DFT-LDA run on CdO, (110)-oriented film, ~11 Å thick, outermost Cd replaced by Zn finished: electron affinity χ = 5.74 eV
DFT-LDA run on MgNiSi (Pnma, #62) finished: near-Fermi-level density of states (DOS, window half-width ≈ 0.4 eV) = 0.362 states/eV per atom
WC run on Mg2Ga (P6_3/mmc, #194) finished: near-Fermi-level density of states (DOS, window half-width ≈ 0.2 eV) = 0.367 states/eV per atom
r2SCAN meta-GGA run on MgNi (P6_3/mmc, #194), (10-10) surface, 12.9-Å-thick slab finished: near-Fermi-level density of states (DOS, window half-width ≈ 0.2 eV) = 0.605 states/eV per atom
SOGGA run on Pb4S2SeTe (R-3m, #166), (10-10) surface, 6.2-Å-thick slab (remark: doubtful: it includes the strain energy of another functional's geometry) finished: surface energy per unit area = 0.45 J m⁻²
HSE06 hybrid DFT run on zincblende GaSb, zirconium-for-gallium substitution (Zr_Ga), on 1 of 16 sublattice sites (remark: doubtful) finished: total spin moment per cell = 0.252 μ_B, maximum spin magnetic moment on a single atom = 0.161 μ_B
r2SCAN meta-GGA run on Ag4Zn (C2/m), Cu substituting for Ag, 1 in 24 finished: substitutional energy = 0.27 eV
GGA-PBEsol run on Al6P2As3Sb (Pm, #6), neutral aluminum on the antimony site (Al_Sb), 72-site supercell finished: calculated energy of the lowest unoccupied state relative to the highest occupied state = 0.186 eV
GGA-PBEsol run on CaVB4 (P6/mmm, #191), (11-20) surface, 6.1-Å-thick slab finished: near-Fermi-level density of states (DOS, window half-width ≈ 0.2 eV) = 0.406 states/eV per atom
WC run on Cu2HgSiS3Te (Cm, #8) finished: calculated largest energy gap near the Fermi level = 0.246 eV, calculated energy of the lowest unoccupied state relative to the highest occupied state = 0.246 eV
r2SCAN+SOC run on FrAgSnCl2F4 (C2, #5) finished: calculated E_gap = 3.01 eV
WC run on MgPtIn (I4mm, #107), (110) surface, 14.7-Å-thick slab (remark: doubtful: it includes the strain energy of another functional's geometry) finished: surface energy per unit area = 0.82 J m⁻²
WC run on InTeS2 (R-3m, #166), (10-10) surface, 6.5-Å-thick slab (remark: doubtful: it includes the strain energy of another functional's geometry) finished: surface energy per unit area = 0.38 J m⁻²
r2SCAN meta-GGA run on In4AlGa3S6Se2, two-dimensional (2D) nanosheet finished: effective mass of electrons = 0.26 m_0
SOGGA run on Rh2Sn (Pnma, #62), (001) surface, 4.0-Å-thick slab finished: work function = 4.57 eV
r2SCAN+D3(BJ) run on V3TeSe (Cmcm, #63) finished: formation energy = -0.42 eV/atom